With DFT (r2SCAN), we obtain for Ni6Ti2Zr in P-1, No. 2 an unscreened plasma frequency of 3.77 eV, a Fermi velocity vF (rms) of 3.45 ×10⁵ m/s, an interconnect figure of merit ρλ of 13.1 ×10⁻¹⁶ Ω m², a minimum plasma frequency of 2.91 eV, a maximum Drude plasma frequency of 4.21 eV and a ρ0λ along the best axis of 10.4 ×10⁻¹⁶ Ω m².
With DFT (r2SCAN), we obtain for Mg3ScS4 in I4/mmm a zz component of the Sc electric-field-gradient tensor in its principal axis system of 1.00 ×10²¹ V/m², a scandium electric field gradient (EFG) asymmetry parameter of 0.00, a magnitude of the Sc quadrupole coupling constant of 5.32 MHz and a max. NQR freq. (Sc) of 1.14 MHz.
With r2SCAN+rVV10, we obtain for C10H8N2S in P-1 an effective mass of electrons of 3.40 mₑ.
With r2SCAN+U, we obtain for WCrMg2O6 in P1, No. 1 an electron DOS mass mde of 4.9 mₑ, an effective conduction band density of states (300 K) of 2.8e+20 cm^-3, a gap to the next-higher conduction band in the same spin channel of 0.17 eV, a hole eff. mass of 3.4 mₑ, a m*_DOS,h of 5.1 mₑ and a 300 K effective density of valence-band states NV of 2.9e+20 cm^-3.
Calculations on Np3ZnTl2O12 in C2/m, No. 12 with DFT (r2SCAN) yield a calculated electronic band gap of 0.00 eV.
With DFT (r2SCAN), we obtain for CuAc4O7 in C2/m, No. 12 an effective electron mass in the b direction of 0.44 mₑ and an electron m* (∥ a) of 4.6 mₑ.
With DFT (r2SCAN), we obtain for La2Pd6AlB in R-3m an ε1 at 633 nm of 2.8 and an absorptive part ε2 of the complex permittivity for 633 nm light of 15.
With DFT (r2SCAN), we obtain for U2Mo3Ge4 in P21/c a mean Bader atomic volume of uranium of 20.3 Å^3, a mean Bader atomic volume of molybdenum of 16.8 Å^3 and a mean Bader atomic volume of germanium of 17.7 Å^3.
With DFT (r2SCAN), we obtain for RbC2N3 in P2_1/c, No. 14 a NN C–N separation of 1.18 Å and a NN Rb–N separation of 2.95 Å.
Calculations on Cu4Mg2V6O21 in P1 with r2SCAN+U yield an average partial charge on copper by Bader partitioning of 1.32 e, an average partial charge on magnesium by Bader partitioning of 1.77 e, an average partial charge on vanadium by Bader partitioning of 2.32 e and an average partial charge on oxygen by Bader partitioning of -1.08 e.
With DFT (r2SCAN), we obtain for Y4MgAg3 in Pmmm a modulus of rigidity (G) of 28.0 GPa, a Young's modulus (Y) of 73.1 GPa, a Poisson's ratio ν of 0.31, a ρ of 5.93 g/cm^3, an incompressibility K of 62.7 GPa and a Ranganathan–Ostoja-Starzewski anisotropy index of 0.42.
Calculations on TaHf3Y3N8 in R-3m, No. 166 with DFT (r2SCAN) yield an incompressibility of 208 GPa.